DFT results

SrCaRuO4 (space group I4mm)
functional: r2SCAN
minimum Ru–O interatomic distance: 1.93 Å
minimum Ca–O interatomic distance: 2.29 Å
minimum Sr–O interatomic distance: 2.35 Å

KCaCrCl6 (space group P-31c)
functional: r2SCAN+U+rVV10
minimum Cr–Cl interatomic distance: 2.37 Å
minimum Ca–Cl interatomic distance: 2.72 Å
minimum K–Cl interatomic distance: 3.07 Å

Y6MgS8 (space group Fm-3m)
functional: r2SCAN
minimum Mg–S interatomic distance: 2.64 Å
minimum Y–S interatomic distance: 2.75 Å

K2AuInI6 (space group R3)
functional: r2SCAN+rVV10
minimum Au–I interatomic distance: 2.70 Å
minimum In–I interatomic distance: 2.84 Å
minimum K–I interatomic distance: 3.46 Å

K2AgPaSe4 (space group P2/m)
functional: r2SCAN+rVV10
minimum Pa–Se interatomic distance: 2.71 Å
minimum Ag–Se interatomic distance: 2.88 Å
minimum K–Se interatomic distance: 3.18 Å

RbNaCuBr4 (space group P-1)
functional: r2SCAN+U+rVV10
minimum Cu–Br interatomic distance: 2.36 Å
minimum Na–Br interatomic distance: 2.87 Å
minimum Rb–Br interatomic distance: 3.44 Å

AgZnGa (space group I4mm)
functional: r2SCAN
minimum Zn–Ga interatomic distance: 2.68 Å
minimum Ag–Ga interatomic distance: 2.69 Å

U6Co12Ge4C (space group Im-3m)
functional: r2SCAN
minimum U–C interatomic distance: 2.47 Å
minimum Co–Ge interatomic distance: 2.50 Å